First-principles data

compound & system & functional & remark & result \\
\hline
F diffusion along the coincidence interface of Ru(0001) with Si-terminated 3C-SiC(111) & matched at 4:3 surface cells, rotated by 30°, SiC strained by 1.4% and 1.4% & r2SCAN & this method missed its lab check; an idealized interface & energy of the substitutional F above the most stable state of F there 0.00 eV; energy of the interstitial F above the most stable state of F there 0.93 eV \\
grain-boundary diffusion of F in the Σ9 (114)[1-10] symmetric tilt boundary of bcc W & - & RPBE & the same calculation in r2SCAN missed its lab check & energy of the substitutional F above the most stable state of F there 0.85 eV; energy of the interstitial F above the most stable state of F there 0.00 eV \\
F interfacial diffusion along the coincidence boundary between Cu(111) and 3C-SiC(111) terminated by Si & commensurate 13:9 interface supercell, rotated 13.9°, SiC strained -1.4%/-1.4% & r2SCAN & this method missed its lab check; an idealized interface & energy of the substitutional F above the most stable state of F there 0.00 eV; energy of the pair of substitutional F and a vacancy on Cu sites above the most stable state of F there 0.39 eV; energy of the interstitial F above the most stable state of F there 1.01 eV \\